Within HSE, Y(B) in zinc-blende BP is found to have a minimum Y–P interatomic distance in charge state +2 of 2.42 Å, an Y off-site displacement, q = +2 of 0.85 Å, a minimum Y–P interatomic distance in charge state +1 of 2.43 Å, an Y off-site displacement, q = +1 of 0.83 Å, a minimum Y–P interatomic distance in charge state 0 of 2.45 Å and an Y off-site displacement, q = 0 of 0.84 Å.